First-principles data

| Crystal | System | Theory | Remark | Result |
|---|---|---|---|---|
| amorphous indium-zinc oxide (2:1 In:Zn) | In atom (bonded to 6 O; 3.80 Å from the defect) at interstitial H (charge -1; as H on metal; nearest metals Zn at 1.6 Å, Zn at 2.2 Å, Zn at 2.7 Å, In at 2.8 Å and Zn at 3.0 Å) | DFT (r2SCAN) | such values missed their lab check, which had only other elements; a learned potential made the glass; usually not the lowest form at this charge; includes a lasting rearrangement of the glass | quadrupole coupling C_Q of ¹¹⁵In 135 MHz; field-gradient asymmetry η 0.75 |
| amorphous In-Zn oxide (In:Zn = 1:1) | nearest metal to an H on metal at an O vacancy holding one H (charge +1) | HSE06 on r2SCAN geometries | such values missed their lab check; a learned potential made the glass; some sites aren't minima in HSE06; some sites include a lasting rearrangement of the glass | size of the quadrupole coupling C_Q of ⁶⁷Zn (mean over 14 sites where that is Zn) 20.5 MHz; size of the quadrupole coupling C_Q of ⁶⁷Zn (lowest of 14 sites where that is Zn) 10.7 MHz; size of the quadrupole coupling C_Q of ⁶⁷Zn (highest of 14 sites where that is Zn) 32.6 MHz; scatter (1σ) of the size of the quadrupole coupling C_Q of ⁶⁷Zn (over 14 sites where that is Zn) 7.4 MHz |